First-principles data

Task: estimate the HSE06 result for N on C's site near the interface of SiO2 on the polar faces of 4H-SiC (3.9 Å into the 4H-SiC from interface 1, the Si face, (0001), of 4H-SiC against SiO2, at a site bonded to 4 Si) (remark: one site in one model; a charge may be bound only by the small cell; this method missed its lab check).
Answer: isotropic Si-29 hyperfine coupling of the atom with the most spin (charge state 0) -87.5 MHz